{"formula": "MgGeN2", "sg": "Cm", "case": "N vacancy, site 2a at 0.44 0 0.8, in equilibrium with the phases into which the crystal would decompose", "xc": "r2SCAN with HSE06 band edges", "remark": "further charges may be stable", "defect formation energy of the +1 charge state for EF at the valence band edge [eV]": -0.21, "defect formation energy of the 0 charge state for EF at the valence band edge [eV]": 2.33}